When the reaction GeH4(g) → GeH3* + H* (dissociative adsorption; GeH3 goes to the Ge atom and H to the Si atom) at the two atoms of one dimer (bare Ge and bare Si) on bare germanium (001) wafer surface, 2×1 reconstructed (2.56 nm² cell) is calculated with r2SCAN+rVV10, the Ge-Ge distance at the transition state (a bond that the reaction forms) is 2.92 Å, the H-Si distance at the transition state (a bond that the reaction forms) is 1.59 Å, the Ge-H distance at the transition state (a bond that the reaction breaks) is 1.86 Å and the lower bound on the transition state's imaginary frequency is 225 cm-1.
We ran r2SCAN+rVV10 on the reaction Ge2H6(g) → Ge2H5* + H* (dissociative adsorption) at neighbouring atoms of two dimers in one row (bare Ge and bare Ge) on bare germanium (001) wafer surface, 2×1 reconstructed (2.56 nm² cell) and found that its Ge-Ge distance at the transition state (a bond that the reaction forms) is 2.91 Å, its H-Ge distance at the transition state (a bond that the reaction forms) is 1.82 Å, its Ge-H distance at the transition state (a bond that the reaction breaks) is 1.77 Å and its lower bound on the transition state's imaginary frequency is 170 cm-1.